Q: What does PET-OMAD-S+D3(BJ) (machine-learned potential) give for HfSSe (P3m1) (+2% biaxial strain in the (0001) plane, other dimensions held)?
A: The lowest ω_opt(Γ) (< 0 if imaginary) is 18.88 1/cm.

Task: estimate the optB88-vdW result for Sn2Te3 (R-3m).
Answer: mean atomic volume 32.6 A^3/atom

Task: estimate the r2SCAN+D3(BJ) result for ZrV2C2 (Immm).
Answer: theoretical band gap E_g 0.00 eV

Task: estimate the r²SCAN result for L21 NbRu₂Al (under biaxial strain of +1.5% in the (001) plane).
Answer: calculated density 8.995 g/cm3, nearest-neighbor distance averaged over all atoms 2.683 angstrom, shortest Ru–X distance (X in the first shell) 2.683 angstrom, maximum first-shell bond length around ruthenium 2.683 angstrom and lattice strain perpendicular to the (001) planes -0.972 %

Task: estimate the optPBE-vdW result for CuAl₅ (C2/m, no. 12).
Answer: electronic density of states near the Fermi level (within about 0.4 eV) 0.393 states/eV per atom

Task: estimate the rev-vdW-DF2 result for CrSi2 (Fddd) (+2% biaxial strain in the (001) plane).
Answer: lowest ω_opt(Γ) (< 0 if imaginary) 169.8 1/cm

Q: What does DFT-LDA give for Ga2AlSb3 (Pmm2) (remark: doubtful: it includes the strain energy of another functional's geometry)?
A: The heat of formation is -0.13 eV/atom.

Task: estimate the DFT-LDA result for Mg₂Pd₃Sb (C2/m, no. 12).
Answer: electronic density of states near the Fermi level (within about 0.4 eV) 0.343 states/eV per atom

Q: What does PET-MAD-S 1.6+D3(BJ) (machine-learned potential) give for BAl₂P₂As (P3m1, no. 156)?
A: The incompressibility is 92 GPa.

Q: What does WC give for Y2GaTe (R-3m) (on the lattice of La2GaTe)?
A: The electronic density of states near the Fermi level (within about 0.2 eV) is 0.503 states/eV per atom and the average v_F is 4.485 10⁵ m/s.

Task: estimate the HSE result for YInO₃ (R3c, no. 161).
Answer: largest normal-mode wavenumber at the simulation cell's Brillouin-zone center 603.3 1/cm and energy relative to the composition-weighted average of In₂O₃ and Y₂O₃ in their R-3c forms 8.326 meV/atom

Q: What does r²SCAN give for CrPdFe2Ni2 (Imm2) (remark: not the ground state; doubtful: two programs disagree under PBEsol)?
A: The heat of formation is 0.08 eV/atom.

Q: What does GGA-PBEsol give for InAl3P2As2 (Amm2) (+3.6% uniaxial strain along [100])?
A: The lowest ω_opt(Γ) (< 0 if imaginary) is 55.61 1/cm, the κ_l,avg (300 K) is 22.38 W m⁻¹ K⁻¹ and the average lattice thermal conductivity of the isotopically pure crystal at room temperature is 22.42 W m⁻¹ K⁻¹.

Q: What does GGA-PBEsol give for CuAgGaAlO₄ (I-4, no. 82)?
A: The heat of formation is -1.51 eV/atom.

Task: estimate the HSE result for ScFe (Pm-3m, no. 221).
Answer: electronic density of states near the Fermi level (within about 0.2 eV) 0.986 states/eV per atom, spin polarization near E_F -49.89 % and largest single-site spin moment (m_max) 3.040 μ_B

Q: What does HSE give for CuSi₂P₃ (Imm2, no. 44) (under 9 GPa)?
A: The theoretical band gap E_g is 0.15 eV.